First-principles data

At the WC level, LaBiAl2O6 (space group R3) (remark: doubtful) shows a hole mass (harmonic mean over directions) of 2.415 m_e.
At the bond-order (force field) level, ordered Cd0.5Zn0.5Te (space group I-42d) shows a volume of 30.5 Å³ per atom.
At the HSE level, Hg2CdSTe2 (space group Cm) shows a mean electron mass of 0.04 electron masses.
At the r²SCAN level, Al2NP (space group Pmn2_1) ((001) in-plane biaxial strain of -2%) shows a lattice constant a of 3.356 Å, a lattice constant b of 6.047 Å, a lattice constant c of 5.593 Å, a density of 2.895 g/cm³, a mean distance to the nearest neighbour of 1.997 Å and a shortest distance from N to its first shell of neighbours of 1.885 Å.
At the GGA-PBEsol level, Sc3SiO (space group Pm-3m) shows a density of states within about 0.4 eV of the Fermi level of 0.851 states/eV per atom and a highest zone-centre vibration of the computed cell of 543.0 cm⁻¹.
According to GGA-PBEsol, Rb2SrCd2S4 (space group C2/m) ((001) in-plane biaxial strain of -1%) (remark: without LO-TO splitting) has a top optical phonon of 296 cm⁻¹.
At the rVV10 level, BiSb3S4Te2 (space group Cm) (-2% uniaxial strain along [010]) shows a volume of 28.2 Å³ per atom.
At the LDA level, hydrogen iodide (HI) (space group Cmc2_1) (pressure: 1 GPa) shows a lowest optical phonon at the zone centre (negative if imaginary) of 47.65 cm⁻¹.
At the r²SCAN+rVV10+SOC level, In4AlAs3Sb2 (space group R3m) (+1.5% equibiaxial strain in (0001), other strain components zero) shows a calculated band gap of 0.00 eV.
According to HSE, YAgF4 (space group P4/mmm) has a calculated band gap of 4.75 eV.
At the optPBE-vdW level, InGa3AlN5 (space group R3m) shows a volume of 12.4 Å³ per atom.
At the r²SCAN level, SrNi2Si2 (space group I4/mmm) (-3.6% equibiaxial strain in (001), other strain components zero) shows a lowest optical phonon at the zone centre (negative if imaginary) of 157.3 cm⁻¹.
According to r²SCAN, Ca2RhPdGa (space group Imm2) has a volume of 20.9 Å³ per atom.
According to PBEsol+DMFT, NbTiMn4 (space group F-43m) has a largest lasting moment of a d shell in the paramagnet of 0.604 μB, a largest instantaneous moment of a d shell of 2.075 μB and a mass enhancement of the quasiparticles of 1.568.
At the HSE level, CaAlLaAg (space group P4mm) shows a calculated band gap of 0.00 eV.
At the r²SCAN+SOC level, La3ZnIn2 (space group P4/mmm) ((001) in-plane biaxial strain of +2.25%) shows a calculated band gap of 0.00 eV.
According to AM05, Mn3W3Si2 (space group R32) has a volume of 12.6 Å³ per atom.
At the HSE level, Ca2CdNSb (space group P4/mmm) (using the Ca2ZnNSb cell parameters) (remark: without LO-TO splitting) shows a top optical phonon of 792 cm⁻¹.
At the r²SCAN level, Sc2TaC2 (space group C2/c) shows a mean distance from the Sc site to its 4 nearest neighbours of 2.336 Å.
At the MACE-MPA-0 (machine-learned potential) level, ordered In0.5Ga0.5Se (space group C2/c) shows a volume of 28.3 Å³ per atom.
At the r²SCAN level, Y6BiO12 (space group R-3) (remark: without LO-TO splitting) shows a top optical phonon of 629 cm⁻¹.
According to LDA, NbSn3S8 (space group P-3m1) (at 2 GPa) has a volume of 20.2 Å³ per atom.
At the revPBE0 level, indium orthoniobate (InNbO4) (space group I4_1md) shows a calculated smallest direct gap of 4.550 eV.
At the r²SCAN level, BaSrCaRuO6 (space group I-4) shows a density of states within about 0.4 eV of the Fermi level of 0.329 states/eV per atom, a spin polarisation near the Fermi level of 97.96 %, a highest zone-centre vibration of the computed cell of 749.4 cm⁻¹ and a largest spin moment on one atom of 1.203 μB.